formula & system & method & deformation energy of the surface [eV] & ΔE_def of the adsorbate [eV] & adsorbate-slab interaction energy, excluding deformation energies [eV] & nonlocal dispersion component of E_ads [eV] & ZPE change on adsorption [eV] & harmonic wavenumber of the highest-frequency adsorbate mode [cm^-1] \\
\hline
PH₃ adsorbed on the α-quartz SiO₂ (0001) surface (9.7 geminal silanols nm⁻²) & coverage 0.70 per nm², intact & r2SCAN+rVV10 & 0.01 & 0.00 & -0.26 & -0.12 & 0.03 & 2412 \\